DFT results

Calculations on the elementary step CHNH* + * → CH* + NH* on Co(0001) with optB88-vdW//rev-vdW-DF2 (remark: not checked against measurements) yield a reaction energy (each species adsorbed separately) of -0.49 eV.
With r2SCAN meta-GGA, we obtain for a Ga dangling bond (backed by three N) with added O near the interface of SiO2 on the polar faces of GaN (0.6 Å into the GaN from interface 1, the Ga face, (0001), of GaN against SiO2) (remark: one site in one model; a lower structure may be missing; the passivant also bonds to other atoms; a nearby site is lower; a lower state of another sort isn't counted; the same calculation in HSE06 missed its lab check) a transition level above valence band of GaN (+1/-1) of 0.33 eV.